crystal & symmetry & functional & near-Fermi-level density of states (DOS, window half-width ≈ 0.4 eV) [states/eV per atom] \\
\hline
Pt$_{3}$B & P6$_{3}$22 & HSE06 & 0.257 \\